Computed values

PBEsol+DMFT run on CoCu2Pt2Pd4 [Imm2] finished: largest long-lived d-shell local moment in the paramagnetic state = 1.778 μB, highest instantaneous on-site magnetic moment of the d electrons = 1.964 μB
PBEsol+DMFT run on tetragonal TiCoIrAl [P4_222] finished: largest long-lived d-shell local moment in the paramagnetic state = 0.624 μB, highest instantaneous on-site magnetic moment of the d electrons = 1.565 μB, quasiparticle mass enhancement factor m*/mb = 1.940
PBEsol+DMFT run on tetragonal YMnNiGe2 [I-4m2] finished: largest long-lived d-shell local moment in the paramagnetic state = 2.545 μB, highest instantaneous on-site magnetic moment of the d electrons = 2.968 μB
PBEsol+DMFT run on rhombohedral BaPd4O8 [R-3m] finished: largest long-lived d-shell local moment in the paramagnetic state = 1.428 μB, highest instantaneous on-site magnetic moment of the d electrons = 1.575 μB
PBEsol+DMFT run on monoclinic HfMoSn2Se8 [C2/m] finished: largest long-lived d-shell local moment in the paramagnetic state = 1.293 μB, highest instantaneous on-site magnetic moment of the d electrons = 2.149 μB, quasiparticle mass enhancement factor m*/mb = 1.920
PBEsol+DMFT run on cubic Pd3Sn7 [Im-3m] finished: largest long-lived d-shell local moment in the paramagnetic state = 0.004 μB, highest instantaneous on-site magnetic moment of the d electrons = 0.717 μB, quasiparticle mass enhancement factor m*/mb = 1.007
PBEsol+DMFT run on rhombohedral LaCuN3 [R-3m], keeping the LaCuO3 lattice finished: largest long-lived d-shell local moment in the paramagnetic state = 0.014 μB, highest instantaneous on-site magnetic moment of the d electrons = 0.674 μB, quasiparticle mass enhancement factor m*/mb = 1.003
PBEsol+DMFT run on tetragonal LaFeIrGa2 [I-4m2], keeping the LaFeIrSi2 lattice finished: largest long-lived d-shell local moment in the paramagnetic state = 1.457 μB, highest instantaneous on-site magnetic moment of the d electrons = 2.173 μB, quasiparticle mass enhancement factor m*/mb = 2.370
PBEsol+DMFT run on trigonal WCrSi4C6 [P3m1], biaxially strained by +0.8% in the (0001) plane finished: largest long-lived d-shell local moment in the paramagnetic state = 1.637 μB, highest instantaneous on-site magnetic moment of the d electrons = 2.351 μB
PBEsol+DMFT run on tetragonal FeRhNi2 [P4/mmm] finished: largest long-lived d-shell local moment in the paramagnetic state = 2.572 μB, highest instantaneous on-site magnetic moment of the d electrons = 2.805 μB
PBEsol+DMFT run on tetragonal HfFe4Al8 [I4/mmm], P = 2.5 GPa finished: largest long-lived d-shell local moment in the paramagnetic state = 0.853 μB, highest instantaneous on-site magnetic moment of the d electrons = 1.836 μB, quasiparticle mass enhancement factor m*/mb = 2.341
PBEsol+DMFT run on rhombohedral Be2NiPdO6 [R3] finished: largest long-lived d-shell local moment in the paramagnetic state = 0.000 μB, highest instantaneous on-site magnetic moment of the d electrons = 1.168 μB
PBEsol+DMFT run on orthorhombic Fe3Co2Pt6Ni [Amm2] finished: largest long-lived d-shell local moment in the paramagnetic state = 2.649 μB, highest instantaneous on-site magnetic moment of the d electrons = 2.864 μB
PBEsol+DMFT run on Zr3Ni2Si3Ge [Cm] finished: largest long-lived d-shell local moment in the paramagnetic state = 0.021 μB, highest instantaneous on-site magnetic moment of the d electrons = 0.979 μB, quasiparticle mass enhancement factor m*/mb = 1.055
PBEsol+DMFT run on hexagonal FeCoSi [P6_3/mmc] finished: largest long-lived d-shell local moment in the paramagnetic state = 1.384 μB, highest instantaneous on-site magnetic moment of the d electrons = 2.086 μB, quasiparticle mass enhancement factor m*/mb = 2.783
PBEsol+DMFT run on tetragonal MnCu4Al5 [P4/mmm], biaxially strained by -1.5% in the (100) plane finished: largest long-lived d-shell local moment in the paramagnetic state = 1.050 μB, highest instantaneous on-site magnetic moment of the d electrons = 2.076 μB, quasiparticle mass enhancement factor m*/mb = 1.972
PBEsol+DMFT run on ilmenite NiTiO3 [R-3] (remark: not the ground state) finished: largest long-lived d-shell local moment in the paramagnetic state = 1.845 μB, highest instantaneous on-site magnetic moment of the d electrons = 1.892 μB
PBEsol+DMFT run on Mo2Ag2CoAl3 [P4mm] finished: largest long-lived d-shell local moment in the paramagnetic state = 0.743 μB, highest instantaneous on-site magnetic moment of the d electrons = 1.852 μB, quasiparticle mass enhancement factor m*/mb = 1.594
PBEsol+DMFT run on orthorhombic MnRhNi6 [Fmmm] finished: largest long-lived d-shell local moment in the paramagnetic state = 3.469 μB, highest instantaneous on-site magnetic moment of the d electrons = 3.648 μB
PBEsol+DMFT run on Al4MnCu [P4/mmm] finished: largest long-lived d-shell local moment in the paramagnetic state = 0.289 μB, highest instantaneous on-site magnetic moment of the d electrons = 1.831 μB, quasiparticle mass enhancement factor m*/mb = 1.246
PBEsol+DMFT run on manganese aluminum boride MAB phase finished: largest long-lived d-shell local moment in the paramagnetic state = 0.451 μB, highest instantaneous on-site magnetic moment of the d electrons = 1.857 μB, quasiparticle mass enhancement factor m*/mb = 1.607
PBEsol+DMFT run on tetragonal ZrNbW4Cr2N4 [I4mm] finished: largest long-lived d-shell local moment in the paramagnetic state = 0.092 μB, highest instantaneous on-site magnetic moment of the d electrons = 1.808 μB, quasiparticle mass enhancement factor m*/mb = 1.056
PBEsol+DMFT run on hexagonal iron(II) sulfide [P6_3/mmc], keeping the VS lattice finished: largest long-lived d-shell local moment in the paramagnetic state = 1.984 μB, highest instantaneous on-site magnetic moment of the d electrons = 2.451 μB, quasiparticle mass enhancement factor m*/mb = 3.956
PBEsol+DMFT run on MgSrCaFeO6 [F-43m] finished: largest long-lived d-shell local moment in the paramagnetic state = 2.654 μB, highest instantaneous on-site magnetic moment of the d electrons = 2.952 μB
PBEsol+DMFT run on monoclinic CoCu7 [P2/m] finished: largest long-lived d-shell local moment in the paramagnetic state = 0.962 μB, highest instantaneous on-site magnetic moment of the d electrons = 1.591 μB, quasiparticle mass enhancement factor m*/mb = 2.167
PBEsol+DMFT run on CoNi3Se4 [P-43m], -1.5% biaxial strain in the (110) plane, other dimensions held finished: largest long-lived d-shell local moment in the paramagnetic state = 0.499 μB, highest instantaneous on-site magnetic moment of the d electrons = 1.570 μB, quasiparticle mass enhancement factor m*/mb = 1.481
PBEsol+DMFT run on tetragonal RuNi2Pt2Pd [P4mm] finished: largest long-lived d-shell local moment in the paramagnetic state = 0.376 μB, highest instantaneous on-site magnetic moment of the d electrons = 1.620 μB, quasiparticle mass enhancement factor m*/mb = 1.542
PBEsol+DMFT run on rhombohedral MnIr2Ga4 [R-3m] finished: largest long-lived d-shell local moment in the paramagnetic state = 3.112 μB, highest instantaneous on-site magnetic moment of the d electrons = 3.341 μB
PBEsol+DMFT run on tetragonal TaCoNiGa [P-42m] finished: largest long-lived d-shell local moment in the paramagnetic state = 0.516 μB, highest instantaneous on-site magnetic moment of the d electrons = 1.475 μB, quasiparticle mass enhancement factor m*/mb = 1.550
PBEsol+DMFT run on FeTlO3 [R-3] finished: largest long-lived d-shell local moment in the paramagnetic state = 2.827 μB, highest instantaneous on-site magnetic moment of the d electrons = 3.098 μB
PBEsol+DMFT run on orthorhombic Fe2CoNiB4 [Amm2], biaxially strained by -1% in the (010) plane finished: largest long-lived d-shell local moment in the paramagnetic state = 0.583 μB, highest instantaneous on-site magnetic moment of the d electrons = 1.767 μB, quasiparticle mass enhancement factor m*/mb = 2.034
PBEsol+DMFT run on cubic titanium(III) oxide [Ia-3], keeping the Mn2O3 lattice finished: largest long-lived d-shell local moment in the paramagnetic state = 0.628 μB, highest instantaneous on-site magnetic moment of the d electrons = 1.381 μB, quasiparticle mass enhancement factor m*/mb = 2.209